DFT results

At the DFT-PBEsol level, an uncharged 180° domain wall in an NbOI2-type monolayer of NbOFCl (Cl and F on alternate bridges, with the metals paired across Cl) (started within a pair of chains, two walls per 2 cells) (remark: not checked against measurements; the wall may be at a saddle, and functionals differ widely) shows a σ_DW (negative if stripe domains are more stable) of -1.35 meV/Å and a polar displacement ratio u_max/u_0 (peak between walls over uniform layer) of 1.04.